rhombohedral ScHfN₂ in R3̄m, (112̄0)-oriented surface, d_slab = 4.8 Å by hybrid DFT (HSE06) => vacuum work function 2.78 eV
BaIrGa2 in R-3m, (10-10) surface, 12.3 Å film by hybrid DFT (HSE06) => vacuum work function 3.15 eV
Ba2Sr2Zn, (001) film, about 13 Å thick (on the ordered crystal's own axes), with Ca for the outermost Sr by DFT (r2SCAN) => vacuum work function 2.86 eV
rhombohedral SrAu₄CuGa₂ in R3̄m, (101̄0)-oriented surface, d_slab = 6.3 Å by hybrid DFT (HSE06) => vacuum work function 3.89 eV
MgRuNiGa in F-43m, (110) surface, 8.4 Å film by DFT-PBEsol => vacuum work function 4.21 eV
orthorhombic IrAgGe₂ in Pmn2₁, (100)-oriented surface, d_slab = 5.5 Å by optB88-vdW => vacuum work function 4.41 eV
rhombohedral SrMg₂Zn₂In₂ in R3̄m, (112̄0)-oriented surface, d_slab = 9.2 Å by hybrid DFT (HSE06) => vacuum work function 3.75 eV
tetragonal Ni₃Fe in P4/mmm, (110)-oriented surface, d_slab = 7.0 Å by DFT (r2SCAN) => vacuum work function 4.69 eV
tetragonal Co₅Si in P4/mmm, (101)-oriented surface, d_slab = 7.4 Å by DFT (r2SCAN) => vacuum work function 4.43 eV
WRuO4 in Cmmm, (100) surface, 13.5 Å film by DFT-PBEsol => vacuum work function 5.64 eV
orthorhombic Ta₆Cr₅Mn in Immm, (001)-oriented surface, d_slab = 19.4 Å by r²SCAN+rVV10 => vacuum work function 4.89 eV
Au₃Ag₆In₂, (001)-cut slab, ~10 Å thick, indexed on the ordered crystal's axes by DFT (r2SCAN) => vacuum work function 4.23 eV
trigonal RuRhCoAl in P3m1, (112̄0)-oriented surface, d_slab = 5.4 Å by DFT (LDA) => vacuum work function 4.67 eV
monoclinic ZrTiGeSi₃ in C2, (100)-oriented surface, d_slab = 8.7 Å by DFT (LDA) => vacuum work function 4.31 eV
rhombohedral YRh₄Ga₂Al in R3̄m, (101̄0)-oriented surface, d_slab = 6.2 Å by DFT (r2SCAN) => vacuum work function 3.91 eV
CaScZnGa, (110) film, about 7 Å thick, with Ba for the outermost Ca by hybrid DFT (HSE06) => vacuum work function 2.40 eV
HfNbAg, (100)-cut slab, approximately 8 Å thick by MGGAC => vacuum work function 3.72 eV
HfIrCoIn in F-43m, (110) surface, 4.5 Å film by DFT-PBEsol => vacuum work function 4.24 eV
cubic TaGe in P2₁3, (001)-oriented surface, d_slab = 10.2 Å by r²SCAN+SOC => vacuum work function 4.21 eV
BaLaPd2Ga2 in P-3m1, (11-20) surface, 4.5 Å film by BEEF-vdW => vacuum work function 3.31 eV
InGaSSe, point defect Pb(Ga) in a sheet, substitution level 1/9 by SOGGA (remark: doubtful) => vacuum work function 5.13 eV
monoclinic HfTaSe₂Te₂ in P2/m, 2D slab, 2L by r²SCAN+D3(BJ) => vacuum work function 4.66 eV
orthorhombic Ca₃Zn₄ in Immm, (010)-oriented surface, d_slab = 11.1 Å by r²SCAN+rVV10 => vacuum work function 3.23 eV
Be6NiZn in R-3m, (11-20) surface, 7.3 Å film by r²SCAN+rVV10 => vacuum work function 5.06 eV
tetragonal Sr₂CoPtO₆ in I4/m, (100)-oriented surface, d_slab = 5.2 Å by DFT-PBEsol => vacuum work function 5.14 eV
trigonal ZrTiAs₂ in P3̄m1, (112̄0)-oriented surface, d_slab = 5.5 Å by DFT-PBEsol => vacuum work function 4.16 eV
VCrFe2 in F-43m, (110) surface, 6.0 Å film by DFT (r2SCAN) (remark: doubtful) => vacuum work function 4.79 eV
tetragonal V₂In in I4/mmm, (100)-oriented surface, d_slab = 4.7 Å by DFT (r2SCAN) => vacuum work function 3.63 eV
cubic MgHfNiZn in F4̄3m, (110)-oriented surface, d_slab = 11.1 Å by SCAN+rVV10 => vacuum work function 4.19 eV
orthorhombic ScNiSn in Pnma, (100)-oriented surface, d_slab = 13.2 Å by DFT (r2SCAN) => vacuum work function 4.36 eV
ZrAg5 in C2/m, (100) surface, 13.1 Å film by hybrid DFT (HSE06) => vacuum work function 4.29 eV
Bi₂Sb₂S₃Te₃, point defect V(Bi) (q = 0) in a sheet, periodic cell with 20 atoms by DFT-PBEsol (remark: doubtful) => vacuum work function 5.37 eV